compound & space group & case & theory & result \\
\hline
Rb3Cu3Sb2 & R-3m & - & HSE06 & net magnetic moment 0.0 μB/atom \\
triclinic Al2Be2S5 & P1 & - & r2SCAN, of the electrons alone & refractive index 2.181; birefringence 0.012 \\
Pd2TeCl2 & Ibam & - & HSE06 & calculated band gap 1.2 eV \\
cubic InNdS2 & Fd-3m & - & r2SCAN+rVV10 & lowest optical vibration 15 cm⁻¹; lowest polar vibration 42 cm⁻¹; width of negative permittivity between 30 and 330 cm⁻¹ 116 cm⁻¹ \\
orthorhombic RhLuC2 & Amm2 & - & r²SCAN & volume 13 Å³/atom \\
orthorhombic Ta3O7F & Amm2 & - & r2SCAN+rVV10 & density 7.16 g/cm³; energy above competing phases 96 meV/atom; cohesive energy 7.27 eV/atom \\
trigonal germanium dibromide (GeBr2) & P-3 & - & r2SCAN+rVV10 & density 4.27 g/cm³; cohesive energy 2.90 eV/atom \\
Hf2SbN2 & P-3m1 & wavelength: 633, thickness: 10 & r²SCAN & chroma C* 7; share of sunlight that a flat surface absorbs 57 %; share of daylight that a film 10 nm thick passes 52 %; width of the hyperbolic range of photon energy 0.56 eV \\
Cr3GeC & Cmcm & - & r²SCAN & density 6.77 g/cm³; energy above competing phases -6 meV/atom; cohesive energy 4.43 eV/atom; states at Fermi level 0.45 per eV per atom \\
LiLaF4 & I41/a & - & DD-r2SCANH with spin-orbit coupling & calculated band gap 13.0 eV \\
tetragonal ZnMgCl4 & I-4 & - & rev-vdW-DF2 & density 2.47 g/cm³; energy above competing phases 56 meV/atom \\
rhombohedral Pb2Na2O3 & R32 & - & r²SCAN & formation energy -1.3 eV/atom \\
langasite-type BTGS & - & - & r²SCAN & net magnetic moment 0.0 μB/atom \\
orthorhombic IrLiS2 & Pnma & - & r²SCAN & formation energy -0.8 eV/atom \\
rhombohedral SnTiS2 & R-3m & - & r2SCAN+rVV10 & net magnetic moment 0.0 μB/atom \\
rhombohedral AuBa2 & R-3m & - & PBEsol with the coupling to phonons & Sommerfeld coefficient γ 8.89 mJ/(mol K²) \\